Calculated properties

Crystal, Symmetry, Case, Theory, Remark, DOS near EF (about ±0.4 eV) [states/eV per atom]
Mo14 Nb1 Ti1, Cmmm, "neutral Mo vacancy (site 1 of 6), 32-atom cell", r²SCAN, -, 0.653
Ag1 Bi2 O6 Pt1, R3, "neutral H interstitial, 30-atom cell", BLYP, "doubtful: the average over energy may be far from the value at the Fermi level itself, and can even change the other way", 0.318
As1 C2 Hf4 Te1, P-6m2, "B replacing C, 1 in 8", r²SCAN, -, 0.342
Al8 Ta1 Ti3, Amm2, "neutral Ti vacancy (site 1 of 3), 36-atom cell", HSE, -, 0.296